First-principles data

compound, symmetry, method, remark, result
Rb2GdGaSi4O12, C2/c, DFT (r2SCAN), -, mean Gd spin magnetic moment including the spin polarization it induces 7 Bohr magnetons
Ba4TaAs4, "P4_2/nmc, tetragonal", DFT (r2SCAN), -, mean Ta spin magnetic moment including the spin polarization it induces 0.96 Bohr magnetons
BaEuMgBi2, "Cmc2_1, orthorhombic", r²SCAN+U, -, mean Eu spin magnetic moment including the spin polarization it induces 6.96 Bohr magnetons
Ba2Co(OH)6, "P2_1/c, monoclinic", r²SCAN+U, -, mean Co spin magnetic moment including the spin polarization it induces 3 Bohr magnetons
Cu3MnSe2S2, "Cmm2, orthorhombic", DFT (r2SCAN), -, mean Mn spin magnetic moment including the spin polarization it induces 2 Bohr magnetons
Li4FeNbTe2O12, "P1, triclinic", r²SCAN+U, -, mean Fe spin magnetic moment including the spin polarization it induces 5 Bohr magnetons
CaNi2F6, P-31m, r²SCAN+U, -, mean Ni spin magnetic moment including the spin polarization it induces 2 Bohr magnetons
Sr2HoCu2GaO7, "Ima2, orthorhombic", DFT (r2SCAN), -, mean Cu spin magnetic moment including the spin polarization it induces 0.63 Bohr magnetons
MgZr2TiN, "P4/mmm, tetragonal", DFT (r2SCAN), -, mean Ti spin magnetic moment including the spin polarization it induces 0.74 Bohr magnetons
CaMg14VO16, P4/mmm, DFT (r2SCAN), -, mean V spin magnetic moment including the spin polarization it induces 2.97 Bohr magnetons
ZrTiPdIn, "P4mm, tetragonal", DFT (r2SCAN), -, mean Ti spin magnetic moment including the spin polarization it induces 0.77 Bohr magnetons
MgCrV(PO4)2F2, "P1, triclinic", r²SCAN+U, -, mean Cr spin magnetic moment including the spin polarization it induces 3 Bohr magnetons; mean V spin magnetic moment including the spin polarization it induces 2 Bohr magnetons
Sr2CrO4, "Pna2_1, orthorhombic", r²SCAN+U, "Some of its fitted couplings may be false, so none of these values can be relied on", mean Cr spin magnetic moment including the spin polarization it induces 2 Bohr magnetons
FeIn2Te3Se, "P1, triclinic", r²SCAN+rVV10, -, mean Fe spin magnetic moment including the spin polarization it induces 4 Bohr magnetons
KCrVCl6, P-31c, r²SCAN+U+rVV10, -, mean Cr spin magnetic moment including the spin polarization it induces 3 Bohr magnetons; mean V spin magnetic moment including the spin polarization it induces 3 Bohr magnetons
CsCr(SeO4)2, "P-3, trigonal", DFT (r2SCAN), -, mean Cr spin magnetic moment including the spin polarization it induces 3 Bohr magnetons
SrIrF6, "P-1, triclinic", DFT (r2SCAN), "Some of its fitted couplings may be false, so none of these values can be relied on", mean Ir spin magnetic moment including the spin polarization it induces 1 Bohr magnetons
BaNbV2O8, "P-3m1, trigonal", DFT (r2SCAN), -, mean Nb spin magnetic moment including the spin polarization it induces 0.47 Bohr magnetons; mean V spin magnetic moment including the spin polarization it induces 0.26 Bohr magnetons
Cd3MnTe4, Pmm2, DFT (r2SCAN), -, mean Mn spin magnetic moment including the spin polarization it induces 4.94 Bohr magnetons
LaVSn3, "P6_3/mmc, hexagonal", DFT (r2SCAN), -, mean V spin magnetic moment including the spin polarization it induces 1.77 Bohr magnetons
CaRhF6, "C2/m, monoclinic", DFT (r2SCAN), -, mean Rh spin magnetic moment including the spin polarization it induces 1 Bohr magnetons
CoRe2O8, "P-3m1, trigonal", r²SCAN+U+rVV10, -, mean Co spin magnetic moment including the spin polarization it induces 3 Bohr magnetons
K2CrTe3O12, C2/m, DFT (r2SCAN), -, mean Cr spin magnetic moment including the spin polarization it induces 2 Bohr magnetons
RbNaOsCl6, C2, r²SCAN+rVV10, -, mean Os spin magnetic moment including the spin polarization it induces 2 Bohr magnetons
EuSn3I8, R-3m, r²SCAN+U, -, mean Eu spin magnetic moment including the spin polarization it induces 6.96 Bohr magnetons
MgMnO2, "Fd-3m, cubic", DFT (r2SCAN), -, mean Mn spin magnetic moment including the spin polarization it induces 4.95 Bohr magnetons
Tb7MnBr12, "R-3, rhombohedral", r²SCAN+rVV10, -, mean Mn spin magnetic moment including the spin polarization it induces 2 Bohr magnetons
CsWCl6, "C2/c, monoclinic", r²SCAN+U+rVV10, -, mean W spin magnetic moment including the spin polarization it induces 1 Bohr magnetons
Sc2Ti2Sb2N, "I4/mmm, tetragonal", DFT (r2SCAN), -, mean Ti spin magnetic moment including the spin polarization it induces 0.85 Bohr magnetons
C10H22CoN4O16P4, "P-1, triclinic", r²SCAN+U+rVV10, -, mean Co spin magnetic moment including the spin polarization it induces 3 Bohr magnetons
VCr3, Cmcm, DFT (r2SCAN), "may be wrong, to judge by measurements", mean V spin magnetic moment including the spin polarization it induces 1.6 Bohr magnetons
Rb3NaSc2Cl9, "P-3m1, trigonal", DFT (r2SCAN), -, mean Sc spin magnetic moment including the spin polarization it induces 0.50 Bohr magnetons